DFT results

We ran PBEsol on HSE06 geometries on Be on Si's site in diamond cubic Si (Fd-3m) (charge -1, spin 1/2, about C3v symmetry, nucleus: Si with 4 Si at 2.36 to 2.37 Å, 3.93 Å from the atom with the most spin, mean of 3 alike) (remark: probably depends on the cell's size) and found that its net unpaired spin inside the atomic Voronoi polyhedron is 0.021 electrons.